Simulation summary

formula & system & functional & remark & BE (positive if bound) vs. 2 separate interstitial F 7.0 Å into a-InGaZn$_4$O$_7$, E$_F$ set at the a-InGaZn$_4$O$_7$ VBM [eV] & energy gained by binding 2 separate interstitial F atoms from 7.0 Å into a-InGaZn$_4$O$_7$ (positive if bound), E$_F$ at the middle of the a-InGaZn$_4$O$_7$ band gap [eV] & binding energy relative to 2 separated F interstitials 7.0 Å deep in amorphous InGaZn$_4$O$_7$ (positive for binding), with the Fermi level at the a-InGaZn$_4$O$_7$ CBM [eV] \\
\hline
an O vacancy with added 2 F near the interface of amorphous Al2O3 on amorphous InGaZn4O7 & 0.2 Å into the amorphous InGaZn4O7 from interface 2 & r2SCAN meta-GGA & one site in one model; a lower structure may be missing; not checked against measurements & 1.74 & 1.74 & 1.74 \\